Compound & Symmetry & Method & Result \\
\hline
Fe$_3$Al$_2$Si & P$\bar{3}$m1 & r2SCAN & density ρ 6.17 g/cm^3; energy relative to the most stable decomposition products 66 meV atom⁻¹; cohesive energy E$_c$ 4.51 eV per atom; electronic DOS g(E$_F$) 0.46 per eV per atom \\
Fe5GaGe2 & I4/mmm & r2SCAN & density ρ 7.98 g/cm^3; energy relative to the most stable decomposition products 104 meV atom⁻¹; cohesive energy E$_c$ 4.23 eV per atom; electronic DOS g(E$_F$) 0.54 per eV per atom \\
CuSbS & Pnma & r²SCAN+rVV10 & density ρ 5.44 g/cm^3; energy relative to the most stable decomposition products 49 meV atom⁻¹; cohesive energy E$_c$ 3.53 eV per atom \\
Gd$_3$InO$_6$ & Ia$\bar{3}$ & r2SCAN & density ρ 7.50 g/cm^3; energy relative to the most stable decomposition products 43 meV atom⁻¹; cohesive energy E$_c$ 6.35 eV per atom \\
LiNi3AlO5 & C2/m & r²SCAN+U & density ρ 5.54 g/cm^3; energy relative to the most stable decomposition products 25 meV atom⁻¹ \\
Ti$_5$GaSn$_3$ & P6$_3$/mcm & r2SCAN & density ρ 6.79 g/cm^3; energy relative to the most stable decomposition products -62 meV atom⁻¹; cohesive energy E$_c$ 4.47 eV per atom; electronic DOS g(E$_F$) 0.71 per eV per atom \\
Fe2O2(TeO3) & P21/c & r²SCAN+U & density ρ 5.25 g/cm^3; energy relative to the most stable decomposition products 1 meV atom⁻¹ \\
AsTeSe2 & P1 & optB86b-vdW & density ρ 5.06 g/cm^3; energy relative to the most stable decomposition products 101 meV atom⁻¹ \\